HgCdOSe (No. 29), (100)-oriented surface, t_film = 10.0 Å
functional: r2SCAN+rVV10
ionization potential (IP): 5.67 eV

α-magnesium nitride
functional: PET-OMat-S (machine-learned potential)
formation energy per atom: -0.80 eV per atom
measured: formation enthalpy -461 kJ/mol (cubic)

InGa3Al2P6 (indium gallium aluminum phosphide) (No. 5)
functional: MACE-MPA-0 (machine-learned potential)
lowest optical-branch frequency at the BZ center (negative for an imaginary mode): 81.36 cm⁻¹

ordered YGa1.5Al1.5 (No. 47), neutral Ga_Y center, calculated in a cell of 32 atoms
functional: r²SCAN
average outward breathing displacement of the defect's nearest neighbours: -0.103 Å
displacement d_max of the most displaced host atom: 0.132 Å

NbGe, (001) film, about 10 Å thick, with Mn for the outermost Nb
functional: r²SCAN
net magnetic moment μ: 0.48 μB per atom

ordered Zr0.5Ti0.5TaN2 (No. 25), Pb_Ti center, site fraction 1/4
functional: HSE06
average DOS within approximately ±0.4 eV of the Fermi level: 0.263 states/eV per atom

ordered Mg0.6Cd0.2Hg0.2Se0.2Te0.8 (No. 1)
functional: PBEsol
B0: 40 GPa

intermetallic LiSrBi (No. 129)
functional: HSE12
arithmetic mean of the Voigt and Reuss shear moduli: 23.36 GPa
VRH-averaged elastic modulus E: 56.41 GPa
elastic stiffness c11: 70.23 GPa
elastic stiffness c12: 12.06 GPa
elastic stiffness c13: 21.29 GPa
elastic stiffness c33: 43.03 GPa

RhPt3 (I4/mmm), (100) surface, 5.8 Å film
functional: r2SCAN+SOC
work function: 5.50 eV

MgMnAu2, (110) film, about 9 Å thick, with Zn for the outermost Mg
functional: HSE06
remark: doubtful
work function: 4.44 eV

Pb8Se5STe2 (F222)
functional: HSE06
mass per unit volume: 8.008 g/cm3
mean nearest-neighbor separation: 3.076 Å
lattice parameter a: 8.807 Å
b: 12.47 Å
lattice parameter c: 17.67 Å
mean bond length at the Se site for 6-fold coordination: 3.108 Å

Rb2LiCrI6 (rubidium lithium chromium iodide) (No. 164)
functional: r2SCAN+rVV10
remark: doubtful: it includes the strain energy of another functional's geometry
formation energy per atom: -1.45 eV per atom